Simulation summary

Compound & Case & Functional & Remark & Result \\
\hline
amorphous In-Ga-Zn-O (In:Ga:Zn = 5:1:6) & Zn atom (bonded to 4 O; 3.97 Å from the defect) at an O vacancy with one H 3.7 Å away (charge -1; as H on metal; the missing O was bonded to 2 In and 2 Zn; the metals nearest to the vacant site are Zn at 1.8 Å, In at 2.0 Å, Zn at 2.3 Å, In at 2.7 Å and In at 3.4 Å) & HSE06 on r2SCAN geometries & such values missed their lab check; a learned potential made the glass; it may ionize in a larger cell; metals trap two of the electrons, and in HSE06 such forms are almost never as stable as charge +1 & quadrupole coupling C_Q of ⁶⁷Zn -23.7 MHz \\
In-Zn-O in the amorphous phase (In:Zn at. ratio 1:2) & Zn atom (neighbours O at 1.93, 1.99, 2.15 and 2.38 Å; H at 1.68 Å; nearest metal Zn at 2.62 Å; 1.68 Å from the defect) at an O vacancy holding two H (charge 0; as two H on metals; the missing O was bonded to 2 In and 2 Zn; nearest metals In at 2.1 Å, Zn at 2.2 Å, Zn at 2.4 Å, In at 2.8 Å and Zn at 3.0 Å) & DFT (r2SCAN) & such values missed their lab check; a learned potential made the glass; includes a lasting rearrangement of the glass & quadrupole coupling C_Q of ⁶⁷Zn -19.3 MHz; field-gradient asymmetry η 0.43 \\
In-Zn-O in the amorphous phase (In:Zn at. ratio 1:3) & Zn atom (bonded to 4 O; 2.20 Å from the defect) at an O vacancy (charge +2; the missing O was bonded to 1 In and 3 Zn; nearest metals Zn at 2.2 Å, Zn at 2.2 Å, In at 2.6 Å, Zn at 2.6 Å and Zn at 3.5 Å) & LAK on r2SCAN geometries & such values missed their lab check; a learned potential made the glass & quadrupole coupling C_Q of ⁶⁷Zn 21.0 MHz \\
amorphous In-Ga-Zn oxide (In:Ga:Zn = 2:1:3) & Zn atom (bonded to 4 O; 3.69 Å from the defect) at an O vacancy holding one H (charge +1; as H on metal; the missing O was bonded to 2 In and 2 Zn; nearest metals Zn at 2.0 Å, In at 2.3 Å, In at 2.3 Å, Zn at 3.0 Å and Zn at 3.1 Å) & LAK on r2SCAN geometries & such values missed their lab check; a learned potential made the glass & quadrupole coupling C_Q of ⁶⁷Zn 29.3 MHz \\
amorphous In-Ga-Zn-O (In:Ga:Zn = 1:4:1) & Zn atom (bonded to 4 O; to 5 O without the defect; 3.51 Å from the defect) at an O vacancy (charge +2; the missing O was bonded to 2 Ga and 1 Zn; nearest metals Zn at 2.0 Å, Ga at 2.4 Å, Ga at 3.0 Å, Zn at 3.5 Å and In at 3.6 Å) & DFT (r2SCAN) & such values missed their lab check; a learned potential made the glass & quadrupole coupling C_Q of ⁶⁷Zn 32.7 MHz; field-gradient asymmetry η 0.61 \\
Ga-Zn-O in the amorphous phase (Ga:Zn at. ratio 1:1) & Zn atom (bonded to 4 O at 1.88 to 2.07 Å), defect-free, quenched sample 7 & DFT (r2SCAN) & such values missed their lab check; a learned potential made the glass; the sign means little, as η is near 1 & quadrupole coupling C_Q of ⁶⁷Zn 27.8 MHz; field-gradient asymmetry η 0.95 \\
Ga-Zn-O in the amorphous phase (Ga:Zn at. ratio 1:2) & Zn atom (bonded to 4 O; to 3 O without the defect; 2.59 Å from the defect) at an O vacancy with one H 2.1 Å away (charge +1; as H on metal; the missing O was bonded to 3 Ga; the metals nearest to the vacant site are Ga at 1.9 Å, Ga at 2.2 Å, Ga at 2.4 Å, Zn at 2.6 Å and Zn at 2.7 Å) & LAK on r2SCAN geometries & such values missed their lab check; a learned potential made the glass & quadrupole coupling C_Q of ⁶⁷Zn 35.4 MHz \\
amorphous In-Zn oxide (In:Zn = 1:5) & Zn atom (bonded to 4 O at 1.94 to 2.01 Å), defect-free, quenched sample 4 & DFT (r2SCAN) & such values missed their lab check; a learned potential made the glass & quadrupole coupling C_Q of ⁶⁷Zn 21.6 MHz; field-gradient asymmetry η 0.24 \\
amorphous In-Ga-Zn-O (In:Ga:Zn = 1:1:2) & Zn atom (bonded to 4 O; 2.34 Å from the defect) at interstitial H (charge -1; as H on metal; nearest metals Ga at 1.7 Å, Zn at 1.8 Å, Zn at 2.3 Å, Ga at 2.4 Å and Ga at 3.5 Å) & HSE06 on r2SCAN geometries & such values missed their lab check; a learned potential made the glass; usually not the lowest form at this charge & quadrupole coupling C_Q of ⁶⁷Zn -18.1 MHz \\
Ga-Zn-O in the amorphous phase (Ga:Zn at. ratio 1:5) & Zn atom (bonded to 4 O; 3.64 Å from the defect) at an O vacancy holding two H (charge 0; as two H on metals; the missing O was bonded to 1 Ga and 3 Zn; nearest metals Ga at 1.8 Å, Zn at 2.0 Å, Zn at 2.7 Å, Zn at 2.8 Å and Zn at 3.1 Å) & LAK on r2SCAN geometries & such values missed their lab check; a learned potential made the glass & quadrupole coupling C_Q of ⁶⁷Zn 33.9 MHz \\
amorphous Ga-Zn oxide (Ga:Zn = 2:1) & Zn atom (bonded to 5 O; 2.90 Å from the defect) at an O vacancy holding two H (charge 0; as two H on metals; the missing O was bonded to 2 Ga and 1 Zn; nearest metals Ga at 1.7 Å, Ga at 1.9 Å, Zn at 2.0 Å, Zn at 3.0 Å and Ga at 3.1 Å) & LAK on r2SCAN geometries & such values missed their lab check; a learned potential made the glass & quadrupole coupling C_Q of ⁶⁷Zn -10.6 MHz \\
amorphous In-Ga-Zn-O (In:Ga:Zn = 1:3:6) & Zn atom (bonded to 4 O; 2.75 Å from the defect) at an O vacancy (charge +2; the missing O was bonded to 1 Ga and 3 Zn; nearest metals Ga at 2.0 Å, Zn at 2.1 Å, Zn at 2.7 Å, Zn at 2.8 Å and Ga at 3.4 Å) & LAK on r2SCAN geometries & such values missed their lab check; a learned potential made the glass & quadrupole coupling C_Q of ⁶⁷Zn 41.5 MHz \\
amorphous In-Ga-Zn-O (In:Ga:Zn = 1:1:4) & Zn atom (bonded to 4 O; 3.44 Å from the defect) at interstitial H (charge -1; as a hydroxyl; nearest metals Zn at 2.5 Å, In at 2.6 Å, Zn at 2.9 Å, In at 2.9 Å and Zn at 3.4 Å) & HSE06 on r2SCAN geometries & such values missed their lab check; a learned potential made the glass; metals trap two of the electrons, and in HSE06 such forms are almost never as stable as charge +1; includes a lasting rearrangement of the glass; the sign means little, as η is near 1 & quadrupole coupling C_Q of ⁶⁷Zn -21.0 MHz \\
amorphous In-Ga-Zn-O (In:Ga:Zn = 2:1:2) & Zn atom (bonded to 4 O; 2.53 Å from the defect) at interstitial H (charge +1; as a hydroxyl; nearest metals Zn at 2.5 Å, In at 2.6 Å, In at 2.7 Å, Zn at 2.9 Å and In at 3.1 Å) & LAK on r2SCAN geometries & such values missed their lab check; a learned potential made the glass & quadrupole coupling C_Q of ⁶⁷Zn -16.3 MHz \\
amorphous In-Ga-Zn oxide (In:Ga:Zn = 2:3:1) & Zn atom (bonded to 4 O at 1.92 to 2.08 Å), defect-free, quenched sample 6 & HSE06 on r2SCAN geometries & such values missed their lab check; a learned potential made the glass & quadrupole coupling C_Q of ⁶⁷Zn 21.5 MHz \\
In-Zn-O in the amorphous phase (In:Zn at. ratio 2:1) & Zn atom (bonded to 5 O at 1.90 to 2.48 Å), defect-free, quenched sample 4 & DFT (r2SCAN) & such values missed their lab check; a learned potential made the glass & quadrupole coupling C_Q of ⁶⁷Zn 46.3 MHz; field-gradient asymmetry η 0.61 \\
amorphous In-Ga-Zn-O (In:Ga:Zn = 2:1:1) & Zn atom (bonded to 5 O; to 4 O without the defect; 3.49 Å from the defect) at an O vacancy (charge 0; the missing O was bonded to 1 In and 2 Ga; nearest metals Ga at 1.1 Å, Ga at 1.7 Å, In at 2.6 Å, In at 3.0 Å and Zn at 3.3 Å) & DFT (r2SCAN) & such values missed their lab check; a learned potential made the glass & quadrupole coupling C_Q of ⁶⁷Zn -31.0 MHz; field-gradient asymmetry η 0.55 \\